## gas-phase abstraction from Al(CH<sub>3</sub>)<sub>2</sub>Cl by GeH<sub>3</sub> to form Al(CH<sub>3</sub>)<sub>2</sub> and GeH<sub>3</sub>Cl
collision-limit rate theory on PBE0-D3(BJ)//ωB97X-D3(BJ) results
remark: no saddle was found, and the real rate may be far lower
log10 of an upper limit on the rate constant (cm³ molecule⁻¹ s⁻¹) at 100 °C in the high-pressure limit: -23.3
log10 of an upper limit on the rate constant (cm³ molecule⁻¹ s⁻¹) at 200 °C in the high-pressure limit: -20.4
log10 of an upper limit on the rate constant (cm³ molecule⁻¹ s⁻¹) at 300 °C in the high-pressure limit: -18.5
log10 of an upper limit on the rate constant (cm³ molecule⁻¹ s⁻¹) at 400 °C in the high-pressure limit: -17.1

## protolytic elimination of HCl from InCl<sub>3</sub> + CH<sub>3</sub>CH<sub>2</sub>OH to form In(CH<sub>3</sub>CH<sub>2</sub>O)Cl<sub>2</sub> in the gas phase
collision-limit rate theory on r2SCAN-D4//ωB97X-D3(BJ) results
remark: the same calculation in ωB97M-V missed its lab check on rates; no saddle was found, and the real rate may be far lower
log10 of an upper limit on the rate constant (cm³ molecule⁻¹ s⁻¹) at 100 °C in the high-pressure limit: -20.1
log10 of an upper limit on the rate constant (cm³ molecule⁻¹ s⁻¹) at 200 °C in the high-pressure limit: -17.9
log10 of an upper limit on the rate constant (cm³ molecule⁻¹ s⁻¹) at 300 °C in the high-pressure limit: -16.6
log10 of an upper limit on the rate constant (cm³ molecule⁻¹ s⁻¹) at 400 °C in the high-pressure limit: -15.6

## metathesis reaction TiHBr<sub>3</sub> + BH<sub>3</sub> → TiH<sub>2</sub>Br<sub>2</sub> + BH<sub>2</sub>Br in the gas phase
collision-limit rate theory on PBE0-D3(BJ)//ωB97X-D3(BJ) results
remark: not checked against measurements; no saddle was found, and the real rate may be far lower; the pair may be trapped as a complex
log10 of an upper limit on the rate constant (cm³ molecule⁻¹ s⁻¹) at 100 °C in the high-pressure limit: -23.4
log10 of an upper limit on the rate constant (cm³ molecule⁻¹ s⁻¹) at 200 °C in the high-pressure limit: -20.1
log10 of an upper limit on the rate constant (cm³ molecule⁻¹ s⁻¹) at 300 °C in the high-pressure limit: -17.9
log10 of an upper limit on the rate constant (cm³ molecule⁻¹ s⁻¹) at 400 °C in the high-pressure limit: -16.4

## the gas-phase protolysis Pt(NH2)Cl(CO)2 + NH3 → Pt(NH2)2(CO)2 + HCl
collision-limit rate theory on PBE0-D3(BJ)//ωB97X-D3(BJ) results
remark: the same calculation in ωB97M-V missed its lab check on rates; no saddle was found, and the real rate may be far lower
log10 of an upper limit on the rate constant (cm³ molecule⁻¹ s⁻¹) at 100 °C in the high-pressure limit: -22.7
log10 of an upper limit on the rate constant (cm³ molecule⁻¹ s⁻¹) at 200 °C in the high-pressure limit: -19.9
log10 of an upper limit on the rate constant (cm³ molecule⁻¹ s⁻¹) at 300 °C in the high-pressure limit: -18.1
log10 of an upper limit on the rate constant (cm³ molecule⁻¹ s⁻¹) at 400 °C in the high-pressure limit: -16.8

## the gas-phase protolysis ScCl3 + HBr → ScBrCl2 + HCl
collision-limit rate theory on PBE0-D3(BJ)//ωB97X-D3(BJ) results
remark: the same calculation in ωB97M-V missed its lab check on rates; no saddle was found, and the real rate may be far lower
log10 of an upper limit on the rate constant (cm³ molecule⁻¹ s⁻¹) at 100 °C in the high-pressure limit: -9.6
log10 of an upper limit on the rate constant (cm³ molecule⁻¹ s⁻¹) at 200 °C in the high-pressure limit: -9.6
log10 of an upper limit on the rate constant (cm³ molecule⁻¹ s⁻¹) at 300 °C in the high-pressure limit: -9.5
log10 of an upper limit on the rate constant (cm³ molecule⁻¹ s⁻¹) at 400 °C in the high-pressure limit: -9.5

## metathesis reaction Al(C<sub>2</sub>H<sub>5</sub>)Cl<sub>2</sub> + Zn(C<sub>2</sub>H<sub>5</sub>)<sub>2</sub> → Al(C<sub>2</sub>H<sub>5</sub>)<sub>2</sub>Cl + Zn(C<sub>2</sub>H<sub>5</sub>)Cl in the gas phase
collision-limit rate theory on CCSD(T)//ωB97X-D3(BJ) results
remark: not checked against measurements; no saddle was found, and the real rate may be far lower
log10 of an upper limit on the rate constant (cm³ molecule⁻¹ s⁻¹) at 100 °C in the high-pressure limit: -10.3
log10 of an upper limit on the rate constant (cm³ molecule⁻¹ s⁻¹) at 200 °C in the high-pressure limit: -10.3
log10 of an upper limit on the rate constant (cm³ molecule⁻¹ s⁻¹) at 300 °C in the high-pressure limit: -10.2
log10 of an upper limit on the rate constant (cm³ molecule⁻¹ s⁻¹) at 400 °C in the high-pressure limit: -10.2

## gas-phase proton-transfer ligand exchange between CuI and HN(CH<sub>3</sub>)<sub>2</sub> forming Cu(N(CH<sub>3</sub>)<sub>2</sub>) + HI
collision-limit rate theory on PW6B95-D3(BJ)//ωB97X-D3(BJ) results
remark: the same calculation in ωB97M-V missed its lab check on rates; no saddle was found, and the real rate may be far lower; the pair may be trapped as a complex
log10 of an upper limit on the rate constant (cm³ molecule⁻¹ s⁻¹) at 100 °C in the high-pressure limit: -36.8
log10 of an upper limit on the rate constant (cm³ molecule⁻¹ s⁻¹) at 200 °C in the high-pressure limit: -31.0
log10 of an upper limit on the rate constant (cm³ molecule⁻¹ s⁻¹) at 300 °C in the high-pressure limit: -27.2
log10 of an upper limit on the rate constant (cm³ molecule⁻¹ s⁻¹) at 400 °C in the high-pressure limit: -24.5

## insertion reaction MoOCl<sub>4</sub> + GeH<sub>2</sub> → MoO(GeH<sub>2</sub>Cl)Cl<sub>3</sub> in the gas phase
collision theory for hard spheres 5 Å across results
remark: not checked against measurements; no saddle was found, and the real rate may be far lower; one step's saddle wasn't found in DFT; may be far slower at low pressure
log10 of an upper limit on the rate constant (cm³ molecule⁻¹ s⁻¹) at 100 °C in the high-pressure limit: -9.5
log10 of an upper limit on the rate constant (cm³ molecule⁻¹ s⁻¹) at 200 °C in the high-pressure limit: -9.5
log10 of an upper limit on the rate constant (cm³ molecule⁻¹ s⁻¹) at 300 °C in the high-pressure limit: -9.4
log10 of an upper limit on the rate constant (cm³ molecule⁻¹ s⁻¹) at 400 °C in the high-pressure limit: -9.4

## metathesis reaction CoCl<sub>2</sub> + AlI<sub>3</sub> → CoClI + AlClI<sub>2</sub> in the gas phase
collision theory for hard spheres 5 Å across results
remark: not checked against measurements; no saddle was found, and the real rate may be far lower; the pair may be trapped as a complex
log10 of an upper limit on the rate constant (cm³ molecule⁻¹ s⁻¹) at 100 °C in the high-pressure limit: -9.7
log10 of an upper limit on the rate constant (cm³ molecule⁻¹ s⁻¹) at 200 °C in the high-pressure limit: -9.6
log10 of an upper limit on the rate constant (cm³ molecule⁻¹ s⁻¹) at 300 °C in the high-pressure limit: -9.6
log10 of an upper limit on the rate constant (cm³ molecule⁻¹ s⁻¹) at 400 °C in the high-pressure limit: -9.5

## the gas-phase protolysis InCl3 + CH3CH(CH3)OH → In(CH3CH(CH3)O)Cl2 + HCl
collision-limit rate theory on PW6B95-D3(BJ)//ωB97X-D3(BJ) results
remark: the same calculation in ωB97M-V missed its lab check on rates; no saddle was found, and the real rate may be far lower
log10 of an upper limit on the rate constant (cm³ molecule⁻¹ s⁻¹) at 100 °C in the high-pressure limit: -21.2
log10 of an upper limit on the rate constant (cm³ molecule⁻¹ s⁻¹) at 200 °C in the high-pressure limit: -19.0
log10 of an upper limit on the rate constant (cm³ molecule⁻¹ s⁻¹) at 300 °C in the high-pressure limit: -17.6
log10 of an upper limit on the rate constant (cm³ molecule⁻¹ s⁻¹) at 400 °C in the high-pressure limit: -16.6

## the gas-phase ligand exchange YCl3 + AlH(CH3)2 → YHCl2 + Al(CH3)2Cl
collision-limit rate theory on r2SCAN-D4//ωB97X-D3(BJ) results
remark: not checked against measurements; no saddle was found, and the real rate may be far lower; the pair may be trapped as a complex
log10 of an upper limit on the rate constant (cm³ molecule⁻¹ s⁻¹) at 100 °C in the high-pressure limit: -17.4
log10 of an upper limit on the rate constant (cm³ molecule⁻¹ s⁻¹) at 200 °C in the high-pressure limit: -15.4
log10 of an upper limit on the rate constant (cm³ molecule⁻¹ s⁻¹) at 300 °C in the high-pressure limit: -14.2
log10 of an upper limit on the rate constant (cm³ molecule⁻¹ s⁻¹) at 400 °C in the high-pressure limit: -13.3

## metathesis reaction TiH<sub>2</sub>Cl<sub>2</sub> + AlH<sub>3</sub> → TiH<sub>3</sub>Cl + AlH<sub>2</sub>Cl in the gas phase
collision-limit rate theory on CCSD(T)//ωB97X-D3(BJ) results
remark: not checked against measurements; no saddle was found, and the real rate may be far lower; the pair may be trapped as a complex
log10 of an upper limit on the rate constant (cm³ molecule⁻¹ s⁻¹) at 100 °C in the high-pressure limit: -16.2
log10 of an upper limit on the rate constant (cm³ molecule⁻¹ s⁻¹) at 200 °C in the high-pressure limit: -14.6
log10 of an upper limit on the rate constant (cm³ molecule⁻¹ s⁻¹) at 300 °C in the high-pressure limit: -13.5
log10 of an upper limit on the rate constant (cm³ molecule⁻¹ s⁻¹) at 400 °C in the high-pressure limit: -12.8

## bimolecular gas-phase abstraction step Cl + Ta(CH<sub>3</sub>O)<sub>5</sub> → Ta(CH<sub>3</sub>O)<sub>4</sub>(HCHO) + HCl
collision theory for hard spheres 5 Å across results
remark: not checked against measurements; no saddle was found, and the real rate may be far lower
log10 of an upper limit on the rate constant (cm³ molecule⁻¹ s⁻¹) at 100 °C in the high-pressure limit: -9.4
log10 of an upper limit on the rate constant (cm³ molecule⁻¹ s⁻¹) at 200 °C in the high-pressure limit: -9.4
log10 of an upper limit on the rate constant (cm³ molecule⁻¹ s⁻¹) at 300 °C in the high-pressure limit: -9.3
log10 of an upper limit on the rate constant (cm³ molecule⁻¹ s⁻¹) at 400 °C in the high-pressure limit: -9.3

## the gas-phase ligand exchange TiH3Cl + BH3 → TiH4 + BH2Cl
collision-limit rate theory on ωB97M-V//ωB97X-D3(BJ) results
remark: not checked against measurements; no saddle was found, and the real rate may be far lower; the pair may be trapped as a complex
log10 of an upper limit on the rate constant (cm³ molecule⁻¹ s⁻¹) at 100 °C in the high-pressure limit: -24.9
log10 of an upper limit on the rate constant (cm³ molecule⁻¹ s⁻¹) at 200 °C in the high-pressure limit: -21.6
log10 of an upper limit on the rate constant (cm³ molecule⁻¹ s⁻¹) at 300 °C in the high-pressure limit: -19.4
log10 of an upper limit on the rate constant (cm³ molecule⁻¹ s⁻¹) at 400 °C in the high-pressure limit: -17.9

## the gas-phase ligand exchange In(C2H5)Cl2 + Zn(C2H5)2 → In(C2H5)2Cl + Zn(C2H5)Cl
collision theory for hard spheres 5 Å across results
remark: not checked against measurements; no saddle was found, and the real rate may be far lower
log10 of an upper limit on the rate constant (cm³ molecule⁻¹ s⁻¹) at 100 °C in the high-pressure limit: -9.6
log10 of an upper limit on the rate constant (cm³ molecule⁻¹ s⁻¹) at 200 °C in the high-pressure limit: -9.6
log10 of an upper limit on the rate constant (cm³ molecule⁻¹ s⁻¹) at 300 °C in the high-pressure limit: -9.5
log10 of an upper limit on the rate constant (cm³ molecule⁻¹ s⁻¹) at 400 °C in the high-pressure limit: -9.5

## metathesis reaction NbI<sub>5</sub> + Al(CH<sub>3</sub>)<sub>2</sub>Cl → NbClI<sub>4</sub> + Al(CH<sub>3</sub>)<sub>2</sub>I in the gas phase
collision-limit rate theory on PW6B95-D3(BJ)//ωB97X-D3(BJ) results
remark: not checked against measurements; no saddle was found, and the real rate may be far lower; one step's saddle wasn't found in DFT
log10 of an upper limit on the rate constant (cm³ molecule⁻¹ s⁻¹) at 100 °C in the high-pressure limit: -10.6
log10 of an upper limit on the rate constant (cm³ molecule⁻¹ s⁻¹) at 200 °C in the high-pressure limit: -10.3
log10 of an upper limit on the rate constant (cm³ molecule⁻¹ s⁻¹) at 300 °C in the high-pressure limit: -10.1
log10 of an upper limit on the rate constant (cm³ molecule⁻¹ s⁻¹) at 400 °C in the high-pressure limit: -10.0